Computed values

Crystal, Symmetry, Functional, Electronic density of states near the Fermi level (within about 0.2 eV) [states/eV per atom], Near-EF spin polarization [%], Maximum spin magnetic moment on a single atom [Bohr magnetons]
Fe4GaAlB4, Cmmm, WC, 0.492, -10.51, 1.199